Q: What does r²SCAN give for Cl1 I1 K2 Na2 O1 (space group I4mm)?
A: The enthalpy of mixing ΔH_mix from the I4/mmm end members K₂Na₂OI₂ and K₂Na₂OCl₂ is 12.47 meV per atom.